Relaxed structures from a DFT study of In on Ga's site in GaAl3P4 (P-43m)

They can include metastable forms and reference structures, such as a clean host or a free molecule. Learned potentials proposed many of the starting structures, and made any amorphous part.

A periodic cell (Al18Ga5InP24), relaxed in r2SCAN:
48
Lattice="-5.4726 -5.4726 5.4726 -5.4726 5.4726 5.4726 -5.4726 0 -10.9453" pbc="T T T"
P -6.826 1.353 -6.855
Al -8.179 -2.707 -5.471
Ga -5.458 0.001 -5.487
Al -8.18 2.708 -5.475
P -6.821 -1.346 -4.104
P -9.574 1.368 -4.108
P -9.486 -4.016 -4.018
Al -13.653 0 -2.758
Al -2.762 0.001 -2.768
Al -10.941 -2.707 -2.713
Al -5.472 -2.732 -2.738
Al -8.207 0.006 -2.739
Al -10.94 2.707 -2.711
P -6.83 -4.093 -1.353
P -4.098 -1.373 -1.377
P -9.575 -1.345 -1.355
P -6.84 1.377 -1.38
P -9.568 4.098 -1.373
P -12.314 1.353 -1.348
Al -8.208 -2.724 -0.002
Ga -10.943 0.002 0.022
Ga -5.472 0.002 -0.029
Al -8.207 2.733 -0.003
P -9.585 -4.092 1.348
P -6.84 -1.343 1.347
P -4.103 1.352 1.342
P -12.316 -1.371 1.371
P -9.575 1.377 1.374
P -6.847 4.099 1.368
Al -10.944 -2.732 2.733
Al -5.474 -2.705 2.706
Al -8.208 0.006 2.733
Al -2.761 0 2.75
Al -5.474 2.707 2.705
Al -13.653 0.001 2.763
P -6.928 -4.016 4.011
P -4.014 4.011 4.011
P -4.113 -1.371 4.113
P -9.594 -1.346 4.098
P -6.841 1.37 4.101
Al -8.237 -2.708 5.465
Ga -10.957 0.001 5.481
Ga -5.471 0.002 5.469
Al -8.234 2.709 5.47
P -6.829 -1.372 6.825
P -9.59 1.354 6.849
P -6.925 4.014 6.925
In -10.941 0 10.939

A periodic cell (Al18Ga5InP24, charge +2), relaxed in r2SCAN with forces of up to 0.18 eV/Å left:
48
Lattice="-5.4726 -5.4726 5.4726 -5.4726 5.4726 5.4726 -5.4726 0 -10.9453" pbc="T T T"
P -6.887 1.347 -6.85
Al -8.093 -2.764 -5.6
Ga -5.476 -0.02 -5.506
Ga -10.941 0.002 -5.427
Al -8.096 2.773 -5.365
P -9.238 -4.609 -4.613
P -4.126 1.346 -4.164
P -6.834 -1.4 -4.145
P -9.527 1.376 -4.143
Al -8.168 -0.003 -2.789
Al -2.841 -0.008 -2.776
Al -10.814 2.758 -2.76
Al -13.615 0.146 -2.69
Al -5.383 2.68 -2.7
Al -11.121 -2.611 -2.607
P -6.847 -4.091 -1.406
P -9.517 -1.402 -1.432
P -4.128 -1.374 -1.355
P -12.119 1.405 -1.423
P -6.839 1.37 -1.389
P -9.525 4.15 -1.4
P -14.736 -0.821 -0.814
Al -8.201 -2.763 -0.016
Ga -10.874 -0.019 -0.011
Ga -5.527 -0.004 -0.018
In -0.566 -0.001 0.006
Al -8.215 2.732 -0.035
P -12.121 -1.43 1.406
P -6.868 -1.357 1.354
P -9.541 1.374 1.356
P -4.122 1.371 1.393
P -6.888 4.138 1.364
P -1.577 -1.538 1.57
Al -5.737 2.552 2.574
Al -5.503 -2.701 2.717
Al -13.538 -0.102 2.7
Al -8.221 -0.003 2.739
Al -10.937 2.727 2.709
Al -2.858 -0.021 2.826
P -7.087 -3.923 3.961
P -9.615 -1.319 4.122
P -4.169 -1.411 4.17
P -6.883 1.36 4.185
Al -8.312 -2.648 5.503
Ga -10.997 0.013 5.454
Al -8.329 2.687 5.515
P -6.896 -1.339 6.862
P -9.655 1.325 6.882

A periodic cell (Al36Ga11InP48), relaxed in r2SCAN:
96
Lattice="5.4726 10.9453 5.4726 5.4726 5.4726 -10.9453 -5.4726 10.9453 -5.4726" pbc="T T T"
P 1.368 15.048 -12.315
Al 2.736 13.68 -10.945
Ga -0.002 16.418 -10.947
Al 2.735 19.154 -10.94
P 4.105 9.574 -9.577
P 1.371 12.312 -9.578
P -1.369 15.048 -9.577
P 4.106 15.047 -9.58
P 1.369 17.784 -9.575
P 4.104 20.524 -9.578
Al 0.006 8.206 -8.211
Al 5.477 8.235 -8.181
Al 2.736 10.941 -8.21
Al 0.002 13.677 -8.213
Al 5.471 13.678 -8.209
Al 2.737 16.411 -8.213
Al 5.47 19.153 -8.212
Al 2.733 21.884 -8.207
Al 5.47 24.601 -8.184
P 4.099 6.843 -6.847
P 1.37 9.575 -6.842
P 6.844 9.595 -6.822
P -1.373 12.316 -6.847
P 4.099 12.314 -6.844
P 1.37 15.043 -6.849
P 6.841 15.046 -6.842
P 4.102 17.784 -6.849
P 1.365 20.519 -6.841
P 6.827 20.535 -6.85
P 4.093 23.249 -6.829
Al 2.734 2.733 -5.467
Al 2.733 8.204 -5.471
Ga -0.002 10.945 -5.476
Ga 5.461 10.946 -5.462
Al -2.709 13.707 -5.469
Al 2.735 13.679 -5.474
Al 8.181 13.655 -5.468
Ga 0.011 16.419 -5.484
Ga 5.474 16.418 -5.473
Al 2.742 19.153 -5.479
Al 8.185 19.178 -5.476
Ga 5.473 21.891 -5.476
P 1.368 6.839 -4.102
P -1.369 9.575 -4.105
P 4.096 9.57 -4.103
P 1.37 12.312 -4.106
P 6.824 12.302 -4.092
P 4.105 15.047 -4.108
P -1.349 15.067 -4.103
P 1.381 17.775 -4.122
P 6.848 17.786 -4.104
P 4.124 20.515 -4.12
P -4.018 12.397 -4.018
P 9.495 14.966 -4.023
Al 0.004 19.127 -2.764
Al 2.763 21.882 -2.762
Al 2.736 5.468 -2.737
Al 0.001 8.207 -2.736
Al 5.471 8.206 -2.738
Al -2.711 10.942 -2.712
Al 2.732 10.939 -2.736
Al 0.005 13.681 -2.737
Al 5.467 13.681 -2.731
Al 2.739 16.411 -2.74
Al 8.184 16.409 -2.711
P 1.449 20.439 -1.452
P 1.369 4.101 -1.369
P -1.372 6.844 -1.373
P 4.101 6.841 -1.374
P 1.367 9.574 -1.367
P -1.36 12.321 -1.36
P 4.097 12.312 -1.372
P 1.369 15.051 -1.369
P -1.372 17.793 -1.372
P 4.117 17.776 -1.38
P 6.827 15.042 -1.35
In 0 0.004 0
Ga -0.001 5.472 -0.001
Al 2.737 8.206 -0.001
Ga -0.001 10.947 -0.001
Ga 5.472 10.946 0
Al 2.734 13.68 -0.003
Ga 0 16.421 0
Ga 5.47 16.418 0
Al 2.762 19.129 -0.004
P 1.369 6.842 1.369
P 4.104 9.574 1.367
P 1.359 12.316 1.358
P 6.842 12.312 1.375
P 4.096 15.063 1.354
P 1.371 17.792 1.37
Al 2.738 5.473 2.737
Al 2.713 10.94 2.713
Al 5.47 13.705 2.712
Al 2.735 16.417 2.735
P 4.018 12.396 4.017

A periodic cell (Al18Ga5InP24), relaxed in HSE06:
48
Lattice="-5.4726 -5.4726 5.4726 -5.4726 5.4726 5.4726 -5.4726 0 -10.9453" pbc="T T T"
P -6.828 1.357 -6.856
Al -8.185 -2.71 -5.47
Ga -5.46 0.001 -5.488
Al -8.183 2.711 -5.477
P -6.822 -1.35 -4.105
P -9.577 1.373 -4.108
P -9.498 -4.026 -4.03
Al -13.659 -0.002 -2.753
Al -2.756 0.004 -2.765
Al -10.939 -2.709 -2.718
Al -5.471 -2.733 -2.736
Al -8.208 0.007 -2.744
Al -10.946 2.71 -2.713
P -6.833 -4.094 -1.355
P -4.095 -1.371 -1.379
P -9.573 -1.347 -1.358
P -6.843 1.377 -1.381
P -9.568 4.097 -1.376
P -12.316 1.354 -1.348
Al -8.208 -2.724 -0.002
Ga -10.943 0.001 0.02
Ga -5.472 0.002 -0.027
Al -8.208 2.734 -0.002
P -4.099 1.355 1.343
P -9.583 -4.095 1.35
P -12.32 -1.371 1.372
P -6.842 -1.345 1.351
P -9.573 1.376 1.375
P -6.845 4.098 1.369
Al -10.945 -2.732 2.73
Al -5.476 -2.709 2.71
Al -8.208 0.007 2.738
Al -2.756 -0.002 2.746
Al -5.47 2.71 2.707
Al -13.659 0.005 2.758
P -6.917 -4.026 4.022
P -4.026 4.021 4.024
P -9.591 -1.352 4.099
P -4.11 -1.371 4.108
P -6.839 1.373 4.103
Al -8.229 -2.71 5.465
Ga -10.954 0.002 5.48
Ga -5.47 -0.001 5.468
Al -8.232 2.712 5.472
P -6.831 -1.369 6.83
P -9.587 1.356 6.851
P -6.916 4.022 6.915
In -10.943 -0.001 10.941

A periodic cell (Al18Ga5InP24, charge +2), relaxed in HSE06 with forces of up to 0.15 eV/Å left:
48
Lattice="-5.4726 -5.4726 5.4726 -5.4726 5.4726 5.4726 -5.4726 0 -10.9453" pbc="T T T"
P -6.89 1.342 -6.849
Al -8.094 -2.764 -5.605
Ga -5.474 -0.021 -5.5
Ga -10.935 0.004 -5.426
Al -8.088 2.774 -5.36
P -4.12 1.345 -4.161
P -6.841 -1.403 -4.144
P -9.524 1.382 -4.141
Al -8.169 0 -2.79
Al -2.841 -0.013 -2.775
Al -10.815 2.765 -2.761
Al -13.61 0.153 -2.686
Al -5.381 2.668 -2.691
Al -11.14 -2.593 -2.59
P -6.848 -4.086 -1.411
P -9.512 -1.405 -1.434
P -4.132 -1.378 -1.36
P -12.114 1.41 -1.421
P -6.846 1.366 -1.381
P -9.525 4.153 -1.399
P -14.715 -0.813 -0.802
Al -8.2 -2.764 -0.014
Ga -10.873 -0.026 -0.013
Ga -5.519 -0.008 -0.017
In -0.554 0.006 0.006
Al -8.222 2.734 -0.033
P -14.697 0.86 0.856
P -12.113 -1.435 1.417
P -6.872 -1.356 1.354
P -9.547 1.369 1.355
P -4.125 1.376 1.396
P -6.885 4.139 1.358
P -1.588 -1.544 1.572
Al -5.751 2.54 2.565
Al -5.499 -2.698 2.706
Al -13.536 -0.103 2.701
Al -8.226 -0.005 2.738
Al -10.936 2.729 2.705
Al -2.865 -0.022 2.824
P -7.092 -3.911 3.944
P -9.613 -1.324 4.119
P -4.171 -1.413 4.168
P -6.886 1.353 4.187
Ga -10.992 0.016 5.448
Al -8.314 -2.652 5.5
Al -8.335 2.687 5.51
P -6.901 -1.334 6.86
P -9.649 1.321 6.882

A periodic cell (Al18Ga5InP24), relaxed in DD-RSH-CAM with forces of up to 0.13 eV/Å left:
48
Lattice="-5.4726 -5.4726 5.4726 -5.4726 5.4726 5.4726 -5.4726 0 -10.9453" pbc="T T T"
P -6.831 1.36 -6.858
Al -8.186 -2.711 -5.471
Ga -5.46 0.002 -5.488
Al -8.185 2.712 -5.477
P -6.826 -1.354 -4.103
P -9.574 1.376 -4.105
P -9.499 -4.027 -4.03
Al -13.66 -0.001 -2.751
Al -2.754 0.004 -2.763
Al -10.94 -2.71 -2.719
Al -5.471 -2.732 -2.736
Al -8.208 0.006 -2.744
Al -10.946 2.712 -2.715
P -6.837 -4.092 -1.359
P -4.092 -1.374 -1.381
P -9.571 -1.35 -1.361
P -12.318 1.357 -1.351
P -6.845 1.379 -1.384
P -9.566 4.094 -1.379
Al -8.208 -2.724 -0.002
Ga -10.943 0.001 0.02
Ga -5.472 0.002 -0.027
Al -8.208 2.734 -0.002
P -4.097 1.357 1.346
P -9.58 -4.092 1.353
P -12.322 -1.374 1.374
P -6.844 -1.348 1.354
P -9.571 1.379 1.378
P -6.848 4.095 1.372
Al -10.945 -2.732 2.73
Al -5.476 -2.71 2.711
Al -8.207 0.007 2.738
Al -2.755 -0.001 2.745
Al -5.47 2.711 2.709
Al -13.66 0.005 2.756
P -6.916 -4.026 4.023
P -4.026 4.022 4.024
P -9.588 -1.355 4.097
P -4.107 -1.373 4.105
P -6.842 1.375 4.1
Al -8.228 -2.711 5.465
Ga -10.954 0.002 5.48
Ga -5.47 -0.001 5.468
Al -8.231 2.713 5.472
In -5.471 5.471 5.468
P -6.834 -1.371 6.833
P -9.584 1.359 6.853
P -6.915 4.023 6.914

A periodic cell (Al18Ga5InP24, charge +2), relaxed in DD-RSH-CAM with forces of up to 0.17 eV/Å left:
48
Lattice="-5.4726 -5.4726 5.4726 -5.4726 5.4726 5.4726 -5.4726 0 -10.9453" pbc="T T T"
P -6.896 1.345 -6.851
Al -8.094 -2.766 -5.606
Ga -5.477 -0.021 -5.5
Ga -10.935 0.003 -5.424
Al -8.088 2.777 -5.36
P -9.224 -4.61 -4.615
P -4.117 1.346 -4.158
P -6.846 -1.407 -4.142
P -9.52 1.385 -4.14
Al -8.17 0 -2.791
Al -2.839 -0.014 -2.773
Al -10.811 2.768 -2.763
Al -13.611 0.153 -2.684
Al -5.379 2.666 -2.69
Al -11.138 -2.6 -2.597
P -6.853 -4.082 -1.416
P -9.51 -1.412 -1.442
P -4.129 -1.38 -1.362
P -12.113 1.415 -1.427
P -6.848 1.368 -1.383
P -9.521 4.153 -1.4
P -14.716 -0.816 -0.805
Al -8.201 -2.765 -0.014
Ga -10.874 -0.028 -0.016
Ga -5.517 -0.006 -0.014
In -0.556 0.005 0.007
Al -8.223 2.734 -0.033
P -12.114 -1.439 1.421
P -6.874 -1.359 1.356
P -9.546 1.37 1.356
P -4.122 1.383 1.403
P -6.888 4.137 1.36
P -1.589 -1.546 1.575
Al -5.75 2.546 2.572
Al -5.497 -2.698 2.706
Al -13.537 -0.103 2.699
Al -8.226 -0.004 2.738
Al -10.936 2.73 2.704
Al -2.864 -0.022 2.823
P -7.091 -3.909 3.942
P -9.609 -1.327 4.116
P -4.168 -1.416 4.166
P -6.89 1.355 4.187
Ga -10.993 0.017 5.446
Al -8.312 -2.653 5.501
Al -8.334 2.688 5.511
P -6.907 -1.336 6.863
P -9.646 1.323 6.884
